First-principles data

| Compound | Theory | Remark | Adatom adsorption energy E_ads (gas-phase atom as zero, negative if bound) [eV] |
|---|---|---|---|
| single W adatom on the Cu(111) surface alloy with 25 at.% Ni in the outermost layer | GGA-PBEsol | the same calculation in r2SCAN+rVV10 missed its lab check on metal adatoms; the added element's arrangement is assumed | -4.453 |